{"compound": "MnFeSi", "space_group": "P-62m, No. 189", "system": "(10-10) surface, 10.9 Å film", "method": "PBEsol", "avg. NN distance rNN [Å]": 2.333, "distance between the top and bottom atomic planes of the slab [Å]": 9.581, "minimum interatomic distance [Å]": 2.246}
{"compound": "GeC2N4", "space_group": "Pn-3m", "method": "MS0", "formation energy [eV atom⁻¹]": 0.31}
{"compound": "trirutile MgBi2O6", "system": "gold incorporated on the magnesium sublattice, 1 in 4", "method": "PBEsol", "remark": "doubtful", "net spin magnetic moment per cell [μ_B]": 0.408, "largest on-site spin moment [μ_B]": 0.144}
{"compound": "MgLaPd4In2", "space_group": "R-3m", "system": "(11-20) surface, 9.1 Å film", "method": "r2SCAN", "specific surface energy [J m⁻²]": 1.10}
{"compound": "Ti4AuSbN2", "space_group": "P-6m2, No. 187", "system": "lead incorporated on the antimony sublattice, 1 in 4", "method": "r2SCAN", "unit-cell parameter a [Å]": 3.124, "unit cell dimension c [Å]": 13.24, "mean distance between the dopant and its 12 nearest neighbours [Å]": 3.020, "relative variation of the volume per atom [%]": 0.524}
{"compound": "LaRh6Se8", "space_group": "R-3, No. 148", "system": "neutral selenium-on-rhodium antisite, 30-atom cell, from the pure elements", "method": "optB88-vdW", "remark": "doubtful: it includes the strain energy of another functional's geometry", "defect formation energy [eV]": 1.52}
{"compound": "CsIrS2", "space_group": "P63/mmc, No. 194", "system": "antimony incorporated on the sulfur sublattice, 1 in 16", "method": "r2SCAN", "unit-cell parameter a [Å]": 3.789, "unit cell dimension c [Å]": 14.76, "mean distance between the dopant and its 3 nearest neighbours [Å]": 2.560, "relative variation of the volume per atom [%]": 2.612}
{"compound": "MgZn2O3", "space_group": "I-4m2, No. 119", "system": "neutral oxygen monovacancy (next to 2 Mg and 2 Zn), 30-atom cell, from the pure elements", "method": "r2SCAN", "defect formation energy [eV]": 5.21}
{"compound": "RaGa2SiSe6", "space_group": "P1, No. 1", "system": "neutral selenium monovacancy (site 3 of 6), 30-atom cell, from the pure elements", "method": "r2SCAN", "defect formation energy [eV]": 2.12}
{"compound": "Ti5In4", "space_group": "I4/mmm, No. 139", "system": "(110) surface, 7.1 Å film", "method": "LDA", "remark": "doubtful: it includes the strain energy of another functional's geometry", "specific surface energy [J m⁻²]": 1.96}
{"compound": "Cs3As", "space_group": "P63cm", "method": "PBEsol", "electronic DOS in a window of about ±0.4 eV centered on the Fermi energy [states/eV per atom]": 0.663}
{"compound": "HfTiN2", "space_group": "Pmmn, No. 59", "method": "r2SCAN", "mean atomic volume [Å3/atom]": 10.6}
{"compound": "InGa4P3As2", "space_group": "I-4m2, No. 119", "system": "neutral native phosphorus interstitial, 30-atom cell", "method": "r2SCAN", "maximum change in position of a host atom [Å]": 0.843}
{"compound": "V2WSi6", "space_group": "C222, No. 21", "system": "neutral tungsten-on-vanadium antisite, 36-atom cell, from the pure elements", "method": "vdW-DF2", "remark": "doubtful: it includes the strain energy of another functional's geometry", "defect formation energy [eV]": 0.82}
{"compound": "Ta4AlGe", "space_group": "I422", "system": "(100) surface, 9.4 Å film", "method": "r2SCAN", "electron work function [eV]": 3.74}
{"compound": "TiPt2", "system": "film, in (010) orientation,, about 8 Å thick, with Ag for the outermost Pt", "method": "v2-sregTM", "electron work function [eV]": 4.25}
{"compound": "Ru3Co2Ni2", "space_group": "Cm", "method": "HISS", "electronic DOS in a window of about ±0.2 eV centered on the Fermi energy [states/eV per atom]": 0.414, "DOS spin polarization near EF [%]": -13.33, "largest on-site spin moment [μ_B]": 2.152}
{"compound": "Ta5WAs6", "space_group": "Amm2", "method": "PET-OMAD-S (machine-learned potential)", "bulk modulus B0 [GPa]": 177}
{"compound": "RhTeCl", "space_group": "C2/m, No. 12", "system": "2D form, 3 layers", "method": "r2SCAN+D3(BJ)", "cleavage energy Ecl [J m⁻²]": 0.37}
{"compound": "HgZnSe2", "space_group": "P1, No. 1", "system": "neutral zinc monovacancy (site 1 of 2), 32-atom cell, from the pure elements", "method": "LDA", "remark": "doubtful: it includes the strain energy of another functional's geometry", "defect formation energy [eV]": 3.00}
{"compound": "Sr2CaPd3Sb4", "space_group": "P-4m2, No. 115", "system": "neutral palladium-on-antimony antisite (site 2 of 3), 30-atom cell", "method": "SOGGA11", "electronic DOS in a window of about ±0.4 eV centered on the Fermi energy [states/eV per atom]": 0.447}
{"compound": "Zr6CuTe2", "space_group": "P-62m, No. 189", "system": "(10-10) surface, 19.7 Å film", "method": "PET-OMat-S (machine-learned potential)", "specific surface energy [J m⁻²]": 1.08}
{"compound": "Ta5Mo", "space_group": "Cmmm, No. 65", "system": "(010) surface, 6.9 Å film", "method": "EAM (force field)", "specific surface energy [J m⁻²]": 2.06}
{"compound": "AgNO3", "space_group": "R-3c", "system": "neutral N vacancy, 30-atom cell", "method": "HSE06", "mean outward relaxation of the nearest neighbours around the defect [Å]": -0.510, "maximum change in position of a host atom [Å]": 1.114}
{"compound": "Mn3Ru2CoAs3", "space_group": "Amm2, No. 38", "system": "(010) surface, 22.0 Å film", "method": "PBEsol", "electronic DOS in a window of about ±0.2 eV centered on the Fermi energy [states/eV per atom]": 0.673, "DOS spin polarization near EF [%]": -29.58, "largest on-site spin moment [μ_B]": 3.590}
{"compound": "VMo4Ir5", "space_group": "P4/mmm", "system": "(110) surface, 5.8 Å film", "method": "r2SCAN", "calculated energy gap [eV]": 0.00}
{"compound": "HfZrSn", "space_group": "P4/nmm, No. 129", "system": "(001) surface, 7.9 Å film", "method": "HSE03", "electronic DOS in a window of about ±0.2 eV centered on the Fermi energy [states/eV per atom]": 0.471}
{"compound": "UMn4P2", "space_group": "P42/mnm", "system": "(100) surface, 10.4 Å film", "method": "HSE06", "remark": "doubtful: it includes the strain energy of another functional's geometry", "specific surface energy [J m⁻²]": 2.59}
{"compound": "HfGeO4", "space_group": "P4/nbm", "method": "PBEsol", "birefringence (ne − no)": 0.023}
{"compound": "Zr3SiO8", "space_group": "I-42m", "system": "neutral Zr vacancy (4-fold site), 24-atom cell", "method": "M11", "calculated ε(lowest unoccupied) − ε(highest occupied) [eV]": 7.914, "net spin magnetic moment per cell [μ_B]": 4, "largest on-site spin moment [μ_B]": 0.719}
{"compound": "Hf2NiSi2", "space_group": "C2/m, No. 12", "system": "neutral nickel monovacancy, 30-atom cell", "method": "r2SCAN", "mean outward relaxation of the nearest neighbours around the defect [Å]": -0.049, "maximum change in position of a host atom [Å]": 0.110}
{"compound": "PdPt2NiS8", "space_group": "C2/m, No. 12", "method": "rev-vdW-DF2", "mean atomic volume [Å3/atom]": 19.1}